## CH3CH* + O* -> CH2CH* + OH* on Ru (10-15)
rev-vdW-DF2 results
remark: not checked against measurements
reaction energy with each species adsorbed separately: 0.01 eV

## the reaction acac* + CH3OH* → Hacac* + CH3O* on Ir(111), Hacac: acetylacetone (enol), acac: acetylacetonate
rev-vdW-DF2 results
remark: not checked against measurements
reaction energy with each species adsorbed separately: 0.27 eV

## a-HfO2 with a surface OH coverage of 6.7 per nm², reaction O-H* + Hf(NMe2)4 → O-Hf(NMe2)3* + HNMe2 (Hf(NMe2)4 = tetrakis(dimethylamido)hafnium) at a full inhibitor layer of aniline (bound by aniline + OH* → C6H6N* + H2O; 4.2 per nm²), surface cell area 1.19 nm²
ωB97M-V//r2SCAN+rVV10 results
remark: not checked against measurements; a surface atom is drawn up, over an unknown barrier; one patch of a glass that a learned potential made
E(adsorbed products) − E(separated reactants): -0.16 eV
net reaction energy with reactants and products at infinite separation: 0.32 eV

## reaction CH2C* → CHC* + H* on Si-terminated ZrSi2(021) (axes c < a < b)
optB88-vdW//rev-vdW-DF2 results
remark: not checked against measurements
reaction energy with each species adsorbed separately: 0.00 eV